Simulation summary

Within DFT (PBEsol), zinc substituting for aluminum (12-fold site) in ZrCu4Al8 (C2/m, #12) (1 of 16 replaced) is found to have a N(E) within ~0.4 eV of EF of 0.315 states/eV per atom. A neutral gallium vacancy (4-fold site) in KGa3 (F222, #22) (24-atom host supercell, K-rich regime) was studied in DFT (LDA), where its defect formation enthalpy ΔHf equals 0.99 eV. A neutral indium antisite on the gallium site in YIrInGa4 (P4/mmm, #123) (relative to the pure elements, supercell of 28 atoms) was studied in hybrid DFT (HSE06) (remark: doubtful: it includes the strain energy of another functional's geometry), where its defect formation enthalpy ΔHf equals 0.47 eV. A neutral Sn vacancy (site 1 of 2) in Pb3CdSn2Te6 (Pm) (24-atom cell) was studied in DFT (PBEsol), where its N(E) within ~0.4 eV of EF equals 0.324 states/eV per atom. Hafnium substituting for ytterbium in YbH2O2Cl (P21/m, #11) (x_Hf = 8.33%) was studied in DFT (r2SCAN), where its cell length a equals 6.182 Å, its cell parameter along the b axis equals 3.538 Å, its lattice constant c equals 6.598 Å, its average distance from the dopant site to its 6 nearest neighbors equals 2.185 Å and its atomic volume change ΔΩ/Ω0 equals -0.402 %. Within DFT (r2SCAN), nitrogen substituting for oxygen (next to 3 Cd and 1 Zn) in ordered Cd0.5Zn0.5O (R3m, #160) (1 of 16 replaced) is found to have a total spin moment per cell of 1.031 μB and a max. atomic spin moment ms of 0.588 μB. Within TM, a (0 0 1)-oriented PdCu2 surface (I4/mmm, #139) (4.5 Å thin film) is found to have a calculated bandgap of 0.00 eV. Within DFT (r2SCAN), a neutral Pd vacancy (next to 2 Ca, 2 Nb and 8 Pd) in CaNbPd6 (P4/mmm) (32-atom cell) (remark: doubtful) is found to have a N(E) within ~0.4 eV of EF of 0.334 states/eV per atom. Within DFT (r2SCAN), ordered Hf0.5Ti0.5Si (C2, #5) is found to have a N(E) within ~0.4 eV of EF of 0.367 states/eV per atom, a modulus of rigidity (Hill average) of 98.14 GPa, an E_VRH of 243.3 GPa, a ΔE_mix vs. Cmcm TiSi and Cmcm HfSi of 24.06 meV per atom, a Hill-averaged Poisson ratio of 0.239 and a speed of sound (longitudinal, polycrystalline) of 6.232 km/s. Ga5Al2Sb7 (I-4m2, #119) was studied in DFT (LDA) (remark: doubtful: it includes the strain energy of another functional's geometry), where its formation energy equals -0.11 eV/atom. a (0 0 1)-oriented YBiO4 surface (P2/c, #13) (8.2 Å thin film) was studied in SevenNet-0+D3(BJ) (machine-learned potential), where its γ_surf equals 1.24 J/m^2. Oxygen substituting for nitrogen (site 3 of 8) in ordered Sc0.375In0.125Al0.5N (Pm, #6) (x_O = 6.25%) was studied in DFT (LDA), where its calculated widest band gap in the vicinity of the Fermi level equals 1.851 eV and its calculated electronic gap between occupied and empty levels equals 0.000 eV. a (11-20)-oriented Ti2SnN surface (R3m, #160) (6.1 Å thin film) was studied in HSE12s, where its N(E) within ~0.2 eV of EF equals 0.414 states/eV per atom. Nb4V2CN5 (P3m1, #156) was studied in DFT (r2SCAN), where its N(E) within ~0.4 eV of EF equals 0.328 states/eV per atom. Hf substituting for Sc in LaScB2O6 (R-3) (1 in 4) was studied in revTPSS, where its total spin moment per cell equals 1.001 μB and its max. atomic spin moment ms equals 0.203 μB. CrPt5 (Cmmm, #65) was studied in hybrid DFT (HSE06), where its N(E) within ~0.2 eV of EF equals 0.598 states/eV per atom, its near-EF spin polarization equals 34.30 % and its max. atomic spin moment ms equals 3.365 μB.